compound  case  functional  remark  log10 of the equilibrium site occupancy (fraction of sites) by the intact molecule at 250 °C, neglecting reactions
a-HfO2 slab with 6.7 surface OH per nm²  methoxo(methyl)bis(methylcyclopentadienyl)hafnium adsorbed on a full inhibitor layer of bis(dimethylamino)dimethylsilane (bound by SiMe2(NMe2)2 + H* → SiC4H12N* + C2H7N; 1.7 per nm²), cell footprint 1.19 nm², gas pressure set to 10 Pa  transition-state theory on optB88-vdW//r2SCAN+rVV10  not checked against measurements; one patch of a glass that a learned potential made; with estimated vibrations  -6.4